1. a-SiO$_{2}$ with a surface OH coverage of 4.1 per nm², reaction Ru(dmbd)(CO)3 → Ru(dmbd)(CO)2* + CO (Ru(dmbd)(CO)3 = tricarbonyl(2,3-dimethylbutadiene)ruthenium) at a full inhibitor layer of acetic acid (bound by AcOH + OH* → C2H3O2* + H2O; 3.4 per nm²), less one molecule per cell,, 1.45 nm² periodic slab model: optB88-vdW//r2SCAN+rVV10 (remark: not checked against measurements; one patch of a glass that a learned potential made; the slab has a lower form) TS energy relative to separated reactants 0.72 eV, transition-state energy relative to the adsorbed state 1.69 eV, ΔE, separated reactants → adsorbed products 0.68 eV, ΔE$_{r}$ for non-interacting reactants going to non-interacting products 0.93 eV
2. a-Al$_{2}$O$_{3}$ with a surface OH coverage of 7.2 per nm², reaction [C2H5O]* + HfCl4 → Cl* + [C2H5O]HfCl3 at a full inhibitor layer of ethanol (bound by EtOH + OH* → C2H5O* + H2O; 5.4 per nm²), 1.11 nm² periodic slab model: HSE06-D3(BJ)//r2SCAN+rVV10 (remark: not checked against measurements; from a constrained structure, not a true saddle; one patch of a glass that a learned potential made; the slab has a lower form) TS energy relative to separated reactants -0.54 eV, transition-state energy relative to the adsorbed state 0.48 eV
3. amorphous HfO2 with 6.7 OH per nm², reaction O-H* + Hf(NMe2)4 → O-Hf(NMe2)3* + HNMe2 (Hf(NMe2)4 = tetrakis(dimethylamido)hafnium) at a full inhibitor layer of 1,2,4-triazole (bound by triazole + OH* → C2H2N3* + H2O; 4.2 per nm²), 1.19 nm² cell: ωB97M-V//r2SCAN+rVV10 (remark: not checked against measurements; one patch of a glass that a learned potential made) TS energy relative to separated reactants -0.06 eV, transition-state energy relative to the adsorbed state 1.40 eV, transition-state energy difference between the inhibited and uninhibited surfaces (inhibited − uninhibited, each at its best site) 2.07 eV
4. hydrogenated amorphous silicon carbide (SiC:H) with 42% H (modelled as Si40C44H60), reaction Si-CH3 + HF → Si-F + CH4 of one molecule with one Si-CH3 bond, at one 1.88 Å bond picked as typical, with the attacked Si bonded to 4 C, and the leaving C to 3 H and 1 Si at angles of 106°, 108° and 120° to the bond: r2SCAN+rVV10 (remark: barely checked against measurements; the glass is a bond-switching model; probably about 0.2 eV too low, to judge by coupled cluster on molecules) transition state energy E$_{TS}$ (referenced to the free gas and pristine glass) 1.68 eV, activation energy relative to the molecule's lowest-energy state next to the bond 2.05 eV